DFT results

NbPtSTe3 in P3m1, trigonal / HSE06 / density of states within about 0.2 eV of the Fermi level: 0.560 states/eV per atom
Ca2Pd2Zn in Immm, orthorhombic, +5.4% shear strain between [010] and [100] / HSE12 / density of states within about 0.2 eV of the Fermi level: 0.308 states/eV per atom / energy relative to the unstrained cell: 7.165 meV/atom / shear stress: 1.929 GPa
Gd4SnPTe2 in P2/m, monoclinic / AM05+U / density of states within about 0.2 eV of the Fermi level: 0.327 states/eV per atom / spin polarisation near the Fermi level: 25.69 % / largest spin moment on one atom: 6.926 μB
V4InAlC2 in P-6m2, hexagonal, at 3 GPa / WC / density of states within about 0.2 eV of the Fermi level: 0.606 states/eV per atom
BaTaP2 in R-3m, rhombohedral / OFR2 / density of states within about 0.2 eV of the Fermi level: 0.560 states/eV per atom / mean Fermi velocity: 4.208 10⁵ m/s
Fe3GaCd2 in P4/mmm, tetragonal / HSE06 (remark: doubtful) / density of states within about 0.2 eV of the Fermi level: 0.284 states/eV per atom / spin polarisation near the Fermi level: -34.16 %
FeAlGe in I4mm, tetragonal / PBEsol / density of states within about 0.2 eV of the Fermi level: 0.279 states/eV per atom / mean Fermi velocity: 4.193 10⁵ m/s / spin polarisation near the Fermi level: 54.09 % / shear modulus (Hill average): 83.97 GPa / Young's modulus (Hill average): 212.9 GPa / largest spin moment on one atom: 1.126 μB
Ba2FePbO6 in P4/mmm / PBEsol / density of states within about 0.2 eV of the Fermi level: 0.100 states/eV per atom / spin polarisation near the Fermi level: -3.72 % / largest spin moment on one atom: 2.860 μB
NiPd4In in Cmmm, orthorhombic, at 6 GPa / PBEsol / density of states within about 0.2 eV of the Fermi level: 0.931 states/eV per atom / spin polarisation near the Fermi level: -33.38 % / largest spin moment on one atom: 0.381 μB
TiCoPtAl in Pmma, orthorhombic, -0.75% uniaxial strain along [010] / r²SCAN / density of states within about 0.2 eV of the Fermi level: 0.573 states/eV per atom / energy relative to the unstrained cell: 0.282 meV/atom / uniaxial stress, positive in tension: -0.918 GPa
IrNi5 in P-62m, hexagonal, +1.5% biaxial strain in the (0001) plane / LDA / density of states within about 0.2 eV of the Fermi level: 1.712 states/eV per atom / spin polarisation near the Fermi level: -46.42 % / largest spin moment on one atom: 0.675 μB / magnetocrystalline anisotropy (positive for an easy axis): 0.506 meV/atom / magnetocrystalline anisotropy per volume (positive for an easy axis): 7.377 MJ/m³ / orbital moment of the most magnetic element: 0.016 μB
Ti4FeRh in P4/mmm, tetragonal / OFR2 / density of states within about 0.2 eV of the Fermi level: 0.803 states/eV per atom
CsCl-type PuTe / PBEsol+SOC / density of states within about 0.2 eV of the Fermi level: 2.140 states/eV per atom / largest spin moment on one atom: 5.206 μB / largest orbital moment on one atom, in size: 2.306 μB
VAg3 in I4/mmm / r2SCAN-L (remark: not the ground state) / density of states within about 0.2 eV of the Fermi level: 0.855 states/eV per atom / mean Fermi velocity: 2.759 10⁵ m/s / spin polarisation near the Fermi level: 41.42 % / largest spin moment on one atom: 2.440 μB
Sr4Au3Sb in I4/mmm, -2% biaxial strain in the (001) plane / HSE12s+SOC / density of states within about 0.2 eV of the Fermi level: 0.433 states/eV per atom / energy relative to the unstrained cell: 6.258 meV/atom / mean in-plane stress, positive in tension: -1.707 GPa
PdAu2In4 in R-3m, rhombohedral / optB88-vdW / density of states within about 0.2 eV of the Fermi level: 0.380 states/eV per atom
Zr2ScRu3 in Immm, orthorhombic / vdW-DF / density of states within about 0.2 eV of the Fermi level: 0.673 states/eV per atom
B19 TiPt in Pmma, +1.5% uniaxial strain along [010] / r²SCAN / density of states within about 0.2 eV of the Fermi level: 0.920 states/eV per atom / mean Fermi velocity: 3.276 10⁵ m/s / energy relative to the unstrained cell: 3.438 meV/atom / uniaxial stress, positive in tension: 4.674 GPa
Fe4Rh5Zn in P4/mmm, tetragonal / LAK / density of states within about 0.2 eV of the Fermi level: 0.417 states/eV per atom / spin polarisation near the Fermi level: -64.21 % / largest spin moment on one atom: 3.453 μB
Ga2S2Te in R-3m, rhombohedral, -1% biaxial strain in the (0001) plane / r2SCAN+D4 / density of states within about 0.2 eV of the Fermi level: 0.216 states/eV per atom
Nb2SiC in P6_3/mmc, hexagonal, +1% biaxial strain in the (0001) plane / OFR2 / density of states within about 0.2 eV of the Fermi level: 0.336 states/eV per atom / energy relative to the unstrained cell: 1.997 meV/atom / mean in-plane stress, positive in tension: 2.473 GPa
Cu6Se in R-3m, rhombohedral / PBEsol / density of states within about 0.2 eV of the Fermi level: 0.231 states/eV per atom
In2Ga2AsSb3 in R-3m, rhombohedral, -2.25% uniaxial strain along [0001], other dimensions held / AM05 (remark: doubtful) / density of states within about 0.2 eV of the Fermi level: 0.583 states/eV per atom
CoPt in P-3m1, on the lattice of CoNi / TASK / density of states within about 0.2 eV of the Fermi level: 0.471 states/eV per atom / mean Fermi velocity: 6.837 10⁵ m/s / spin polarisation near the Fermi level: -45.29 % / largest spin moment on one atom: 1.850 μB [experiment: unstrained CoPt (CuAuI type, P4/mmm): ordered moment = 1.6 μB (for Co, atomically ordered)]